DFT results

Task: estimate the PBEsol result for Mg5STe4 [R3m].
Answer: ΔEf -0.91 eV/atom

Q: What does RPA@PBEsol give for L12 NbRh3 (remark: doubtful: it includes the strain energy of another functional's geometry)?
A: The ΔEf is -0.55 eV/atom.

Q: What does N12 give for BCV2 [Amm2]?
A: The ΔEf is -0.68 eV/atom.

Task: estimate the r²SCAN result for aluminum monoselenide [Fm-3m] (remark: doubtful: it includes the strain energy of another functional's geometry).
Answer: ΔEf -0.44 eV/atom